DFT results

1. CsCl-type CsI (Pm-3m), neutral Cs interstitial, 32-atom cell, Cs-rich: PBE E_form 2.51 eV
2. B₄AlNSb₄ (Cm, no. 8), neutral aluminum-on-boron antisite defect (Al_B) (site 3 of 4), pure-element reservoirs, 30-atom supercell: revTPSS (remark: doubtful: it includes the strain energy of another functional's geometry) E_form 1.11 eV
3. osmium monosilicide (OsSi) (R3, no. 146), neutral silicon vacancy (V_Si) (4-fold site), +1% biaxial (111) strain, 32-atom supercell, Si-rich conditions: MACE-MPA-0 (machine-learned potential) E_form 2.14 eV
4. zinc-blende aluminum arsenide, neutral copper at an interstitial site (Cuᵢ), arsenic-rich, 54 atoms/cell: PBEsol (remark: doubtful: it includes the strain energy of another functional's geometry) E_form 1.86 eV
5. trigonal magnesium antimonide, neutral magnesium vacancy (V_Mg) (7-fold site), magnesium-rich, 30 atoms/cell: AM05 (remark: doubtful: it includes the strain energy of another functional's geometry) E_form 1.75 eV
6. ordered Hf₀.₅Ti₀.₅Cl₄ (P2, no. 3), neutral chlorine vacancy (V_Cl) (site 3 of 4), pure-element reservoirs, 30-atom supercell: LDA (remark: doubtful: it includes the strain energy of another functional's geometry) E_form 3.03 eV
7. TiTaRe2 (Fm-3m), neutral Ti-on-Ta antisite, 32-atom cell, from the pure elements: PBE E_form 0.19 eV
8. ordered Sn₀.₂Ge₀.₈Se₀.₂Te₀.₈ (Cm, no. 8), neutral selenium-on-tellurium antisite defect (Se_Te) (site 2 of 4), pure-element reservoirs, 30-atom supercell: PET-MAD-S 1.6 (machine-learned potential) (remark: doubtful: it includes the strain energy of another functional's geometry) E_form -0.08 eV
9. tetragonal zinc phosphide, neutral lithium at an interstitial site (Liᵢ), phosphorus-rich, 40 atoms/cell: PBE E_form -0.41 eV
10. Ga₂CS (P3m1, no. 156), neutral gallium vacancy (V_Ga) (4-fold site), biaxially strained by +2% in the (0001) plane (ordered-cell indices), supercell of 36 atoms, chemical potentials of the pure elements: MACE-MPA-0 (machine-learned potential) E_form 1.07 eV
11. W5Ge3 (P63/mcm), neutral Ge vacancy, 32-atom cell, Ge-rich: PBEsol E_form 1.23 eV
12. MoN (P63/mmc), neutral Mo vacancy (site 2 of 2), 32-atom cell, N-rich: revPBE (remark: doubtful: it includes the strain energy of another functional's geometry) E_form -1.10 eV
13. CoNiSi4 (P4/mmm), neutral Ni vacancy, under -2% of biaxial strain in the (001) plane, 24-atom cell, from the pure elements: RPBE (remark: doubtful: it includes the strain energy of another functional's geometry) E_form 2.14 eV
14. ordered Si₀.₅Ge₀.₅ (Pmna, no. 53), neutral silicon-on-germanium antisite defect (Si_Ge), -3% biaxial (001) strain, 32-atom supercell, Ge-rich conditions: PBEsol E_form -0.10 eV
15. Si2CGe (P3m1), neutral Ge vacancy (site 2 of 3), 36-atom cell, from the pure elements: PET-OMat-S (machine-learned potential) E_form -0.67 eV
16. Ge3Si (P-4m2), neutral Ge vacancy (next to 4 Ge), 32-atom cell, Ge-rich: AM05 (remark: doubtful: it includes the strain energy of another functional's geometry) E_form 2.49 eV
17. ZnTe (I-4m2), neutral Te interstitial, under +1.2% of biaxial strain in the (001) plane, 32-atom cell, Te-rich: PBEsol+D3 (remark: doubtful: it includes the strain energy of another functional's geometry) E_form 1.88 eV
18. YSc₂N₃ (C2/m, no. 12), neutral nitrogen vacancy (V_N) (next to 5 Sc and 1 Y), pure-element reservoirs, 24-atom supercell: PBE E_form 3.22 eV
19. ordered Si₀.₅Ge₀.₅O₂ (Cmmm, no. 65), neutral germanium vacancy (V_Ge), pure-element reservoirs, 24-atom supercell: PBE E_form 10.33 eV
20. GaAlO3 (R32), neutral O vacancy (site 2 of 2), 40-atom cell, from the pure elements: MACE-MPA-0 (machine-learned potential) E_form 6.72 eV
21. PdNiSi₂ (P2₁/m, no. 11), neutral nickel-on-silicon antisite defect (Ni_Si) (6-fold site), pure-element reservoirs, 32-atom supercell: PBE E_form 1.43 eV
22. ordered HfSe₀.₅Te₁.₅ (P3m1, no. 156), neutral tellurium vacancy (V_Te) (site 3 of 3), pure-element reservoirs, 24-atom supercell: SevenNet-0 (machine-learned potential) (remark: doubtful: it includes the strain energy of another functional's geometry) E_form 1.54 eV
23. ordered Hf₀.₇₅Ti₀.₂₅O₂ (C222, no. 21), neutral oxygen vacancy (V_O) (site 1 of 3), pure-element reservoirs, 36-atom supercell: PBE E_form 6.03 eV
24. ordered Si₂.₅Ge₀.₅N₄ (Pm, no. 6), neutral native germanium interstitial (Geᵢ), pure-element reservoirs, 28-atom supercell: r2SCAN (remark: doubtful: it includes the strain energy of another functional's geometry) E_form 6.05 eV